Task: estimate the r2SCAN result for O vacancy with added N near the amorphous HfO2/amorphous SiO2 interface (2.7 Å into the amorphous HfO2 from interface 1) (remark: one site in one model; the glass itself may hold the carrier; the defect moves or rebonds away from this site; includes a wider rearrangement of the stack; the same calculation in HSE06 missed its lab check).
Answer: +4/+3 CTL referenced to the VBM of amorphous HfO2 0.62 eV

Task: estimate the HISS result for O vacancy in the vicinity of the a-Al2O3/a-HfO2 interface (4.1 Å into the amorphous Al2O3 from interface 1, at a site bonded to 3 Al) (remark: one site in one model; a metastable level in HSE06; not converged with the cell's size; the same calculation in HSE06 missed its lab check).
Answer: +1/0 CTL referenced to the VBM of amorphous HfO2 4.34 eV

Q: What does HSE06 give for an As vacancy near the interface of HfO2 on Ga-terminated GaAs(001) (7.6 Å into the GaAs from interface 1, the upper cation-terminated (001) face of GaAs against HfO2, at a site bonded to 4 Ga) (remark: one site in one model; one charge is only metastable; this method missed its lab check)?
A: The +3/+1 CTL referenced to the VBM of amorphous HfO2 is 1.92 eV, the conduction band minimum of amorphous HfO2 minus the (+3/+1) charge transition level is 3.64 eV, the +2/+1 trap level above the GaAs valence band edge is -0.45 eV, the E_CBM(GaAs) − ε(+2/+1) is 1.70 eV, the +2/+1 CTL referenced to the VBM of amorphous HfO2 is 1.70 eV and the conduction band minimum of amorphous HfO2 minus the (+2/+1) charge transition level is 3.86 eV.

Task: estimate the HSE06 result for a silicon vacancy close to the Si(001)/HfO2 interface (4.6 Å into the Si from interface 2, the lower (001) face of Si against HfO2, at a site bonded to 4 Si) (remark: one site in one model; one charge is only metastable; this method missed its lab check).
Answer: +2/0 CTL referenced to the VBM of amorphous HfO2 2.68 eV, conduction band minimum of amorphous HfO2 minus the (+2/0) charge transition level 2.88 eV, Et − Ev (+1/0), Si -0.14 eV, trap level depth Ec − Et for the +1/0 transition, relative to Ec of silicon 1.27 eV, +1/0 CTL referenced to the VBM of amorphous HfO2 2.68 eV and conduction band minimum of amorphous HfO2 minus the (+1/0) charge transition level 2.88 eV